DFT results

## monoclinic Cs3IrF6 in C2/m, neutral missing Cs atom (v_Cs) (9-fold site), 30-atom cell
r2SCAN+D3(BJ)-ATM results
remark: doubtful: differences from other cells or methods may come from unequal k-meshes, smearings or other settings
maximum spin magnetic moment on a single atom: 0.309 μ_B